Computed values

Compound, Symmetry, Case, Functional, Remark, Result
La2SeSTe4, Amm2, "sheet, 1 layer", r2SCAN+D3(BJ), doubtful, cleaving energy 0.50 J/m2
SrAuZn3, "I4mm, #107", "(100) face, d_slab = 8.5 Å", r2SCAN, -, DOS within ~0.2 eV of E_F 0.538 states/eV per atom
Ba4SiCl4, "C2/m, #12", "La incorporated on the Ba sublattice (next to 4 Cl and 2 Si), substitution level 1/12", PBEsol+D3, doubtful: it includes the strain energy of another functional's geometry, substitutional energy 0.30 eV
Ag8P, "I4/mmm, #139", "neutral Ag vacancy (next to 11 Ag and 1 P), 27-atom supercell", PBEsol, -, DOS within ~0.4 eV of E_F 0.307 states/eV per atom
Y3GeTe2, Immm, -, SOGGA, -, DOS within ~0.2 eV of E_F 0.339 states/eV per atom
CsRbAg2HfSe4, "P2, #3", "neutral Rb vacancy, supercell size: 36 atoms, reference: pure elements", r2SCAN, -, formation enthalpy 3.26 eV
Ag6InSb, P-6m2, "Cu substituting for Ag (site 1 of 2), 1 in 18", SOGGA, -, DOS within ~0.4 eV of E_F 0.288 states/eV per atom
Ba3ZrRu2O9, "P63/mmc, #194", -, r2SCAN+D3(BJ)-ATM, -, ΔH_f -2.60 eV atom⁻¹
GeSi3, "Pmmn, #59", -, r2SCAN, -, mean atomic volume 20.7 A^3/atom
RbNaCdTeSe, "Ama2, #40", -, SevenNet-0 (machine-learned potential), -, ΔH_f -0.91 eV atom⁻¹
ZrSn3S8, "P-3m1, #164", "Br incorporated on the S sublattice (site 4 of 4), substitution level 1/24", LDA, doubtful, total spin moment per cell 0.000 Bohr magnetons; maximum spin magnetic moment on a single atom 0.000 Bohr magnetons
VCr8, "I4/mmm, #139", "(100) face, d_slab = 17.0 Å", r2SCAN, -, ⟨d_NN⟩ 2.397 Å; z_max − z_min of the slab's atomic positions 15.67 Å
CsHSe, -, "(100) surface slab, ≈10-Å-thick layer with the outermost Cs substituted by Tl, indices in the ordered crystal's lattice basis", r2SCAN, -, E_vac − E_VBM 5.18 eV
Hf2TaAu, "P4/mmm, #123", "(110) face, d_slab = 9.5 Å", PBEsol, -, DOS within ~0.2 eV of E_F 1.084 states/eV per atom
Al5PAs2Sb2, "R3m, #160", "neutral Sb-on-P antisite defect, 70-atom supercell", r2SCAN0, -, calculated largest energy gap near the Fermi level 2.289 eV; calculated electronic gap between occupied and empty levels 2.289 eV
ScGaN2, "C2/m, #12", "(010) face, d_slab = 7.7 Å", HSE12s, doubtful: the cell's symmetry or starting geometry may have kept it from a lower structure, E_vac − E_VBM 4.59 eV